Q: What does transition-state theory on r2SCAN+rVV10 (no better than guessing on published processes) give for the initial uptake of tetrakis(tert-butoxo)hafnium after the inhibitor acetic acid (100 Pa; a layer with a one-molecule gap in each cell wherever it stays) on bare Cu(111) vs. a-SiO2 (4.1 OH/nm²) (precursor pressure of 10 Pa) (remark: this method missed its lab check on sticking probabilities; first steps on ideal surfaces, not a film's selectivity; one patch of a glass that a learned potential made; the slab has a lower form; this approach missed its lab check on selectivity; uptake on Cu(111) is rough; uptake on SiO2 may be too high)?
A: The log10 of the uptake rate on Cu(111) over that on SiO2 (150 °C) is -20.8 and the log10 of the uptake rate on Cu(111) over that on SiO2 (250 °C) is -16.9.